First-principles data

Crystal, Case, Method, Remark, Smallest eigenvalue of the static dielectric tensor, Intermediate principal static dielectric constant, ε_static (largest eigenvalue)
8-formula-unit KTaO3 perovskite supercell with 1 Nb substituted for Ta, "stress-free, space group Pm-3m, pseudocubic axes a ≤ b ≤ c, single domain at 0 K and fixed strain", DFT-LDA, the same calculation in r2SCAN+rVV10 missed its lab check; functionals disagree on whether it's polar; the soft mode is very sensitive to the pseudopotentials, 412, 412, 412
perovskite CaTiO3 with 1 In for Ti and 1 Nb for Ti in 8 formula units, "lowest arrangement found, stress-free, space group P1, pseudocubic axes a ≤ b ≤ c, single domain at 0 K and fixed strain", r²SCAN+rVV10 with PBEsol's Born charges and ε∞, "this method missed its lab check; the cell is polar, so this may be a frozen ferroelectric's response; r2SCAN+rVV10 overestimates undoped CaTiO3's permittivity", 82.0, 147, 224
a (110) superlattice of perovskite BaTiO3 and BaZrO3, "3 and 1 cation planes in turn, stress-free, space group Pmm2, pseudocubic axes a ≤ b, single domain at 0 K and fixed strain", DFT-LDA, "the same calculation in r2SCAN+rVV10 missed its lab check; the cell is polar, so this may be a frozen ferroelectric's response", 26.3, 122, 143
perovskite-phase BaZrO3 with 1 gallium substituted for zirconium and 1 hydrogen interstitial for every 8 formula units, "lowest-energy configuration found, zero stress, space group P1, pseudocubic axes a ≤ b ≤ c, single-domain response at 0 K and constant strain", DFT-LDA, the same calculation in r2SCAN+rVV10 missed its lab check; a very soft mode makes the permittivity uncertain along one axis, 40.3, 40.6, 50.1
"perovskite CaTiO3:K,Nb with 1 K_Ca and 1 Nb_Ti per 8 formula units", "single quasirandom supercell, lattice fixed at its zero-stress parameters, P1 symmetry, a ≤ b ≤ c in pseudocubic notation, single-domain state at 0 K", r²SCAN+rVV10 with PBEsol's Born charges and ε∞, "this method missed its lab check; the perovskite cell's tilts and polarity may come from its cation order; the cell is polar, so this may be a frozen ferroelectric's response; r2SCAN+rVV10 overestimates undoped CaTiO3's permittivity", 93.7, 210, 229
perovskite SrZrO3 with 1 Zn for Zr and 2 Ta for Zr in 8 formula units, "lowest arrangement found, stress-free, space group P-1, pseudocubic axes a ≤ b ≤ c, single domain at 0 K and fixed strain", r²SCAN+rVV10 with PBEsol's Born charges and ε∞, this method missed its lab check, 33.8, 35.7, 46.8
"P/Li co-substituted rutile TiO2 (3 P and 1 Li per 16 f.u., each replacing one Ti)", "minimum-energy configuration among those tried, relaxed to σ = 0, SG P1, ideal rutile axes a ≤ b, one domain, 0 K, constant strain", GGA-PBEsol, "the same calculation in r2SCAN+rVV10 missed its lab check; the rutile cell can't hold a distortion that may lower it; the cell is polar, so this may be a frozen ferroelectric's response; undoped rutile TiO2 comes out much too soft", 24.4, 40.1, 52.5
SrZrO3-based perovskite alloy with 1 Zn on the Zr sublattice and 2 La on the Sr sublattice per 8 formula units, "lowest-energy configuration found, zero stress, space group P1, pseudocubic axes a ≤ b ≤ c, single-domain response at 0 K and constant strain", GGA-PBEsol, "the same calculation in r2SCAN+rVV10 missed its lab check; the cell is polar, so this may be a frozen ferroelectric's response", 33.0, 33.9, 37.4
perovskite-type NaTaO3, "(111) epilayer, in-plane strain +2%, space group P21/c, pseudocubic a ≤ b ≤ c, monodomain, strain clamped, T = 0 K", GGA-PBEsol, the same calculation in r2SCAN+rVV10 missed its lab check; a very soft mode makes the permittivity uncertain normal to the film; the soft mode is very sensitive to the pseudopotentials, 230, 670, 790
8-formula-unit SrTiO3 perovskite supercell with 4 Ba substituted for Sr, "one quasi-random cell, (110) film clamped to the lattice of SrRuO3, space group Ama2, pseudocubic axes a ≤ b, single domain at 0 K and fixed strain", r²SCAN+rVV10 with PBEsol's Born charges and ε∞, "this method missed its lab check; functionals disagree over twofold along one direction; functionals give different space groups; for one orientation of the dopants; the cell is polar, so this may be a frozen ferroelectric's response; omits the quantum motion that keeps real SrTiO3 non-polar", 67.9, 96.8, 540
8-formula-unit SrZrO3 perovskite supercell with 1 C substituted for Zr, "zero-stress geometry, space group P1, pseudocubic a ≤ b ≤ c, one domain, T = 0 K, clamped lattice", GGA-PBEsol, the same calculation in r2SCAN+rVV10 missed its lab check, 26.9, 27.5, 32.9
"V/Li co-substituted rutile TiO2 (3 V and 1 Li per 16 f.u., each replacing one Ti)", "minimum-energy configuration among those tried, relaxed to σ = 0, SG P1, ideal rutile axes a ≤ b, one domain, 0 K, constant strain", r²SCAN+rVV10 with PBEsol's Born charges and ε∞, "this method missed its lab check; functionals disagree on whether it's polar; the cell is polar, so this may be a frozen ferroelectric's response; undoped rutile TiO2 comes out much too soft", 105, 179, 700